Simulation summary

Compound; Symmetry; Case; Theory; Theoretical Eg [eV]; experiment
Sc2SnN; No. 194; -; SG4; 0.00; -
SnZn6S7; No. 160; -; HSE06; 0.90; -
MoSe2; No. 187; -; r2SCAN+D3(BJ); 1.05; MoSe2 (2H, P63/mmc): band gap 1.1 eV (bulk, indirect)
Ba2TaO4; No. 139; +0.8% axial strain in the [001] direction; PBEsol; 0.00; -
Ni2CuSn; Pmmn; -; revTPSS; 0.00; -
C14H8Se2; No. 61; under an applied pressure of 1 GPa; HSE06+D3; 3.25; -
ZrOS; No. 129; fixed UOS cell; HSE06; 2.03; -
Sc3Ga2N5; I-4m2; -2.4% biaxial strain in the (001) plane; HSE06; 2.99; -
As3SeS2Cl3; P1; P1 order with 53% unlike pairs; HISS; 2.55; -
NiPd4Se; No. 12; -; HSE06; 0.00; -
CsHg; P-1; -; r2SCAN+rVV10+SOC; 0.00; -
Bi3Se4; No. 166; -3% (0001) biaxial strain; rev-vdW-DF2; 0.00; -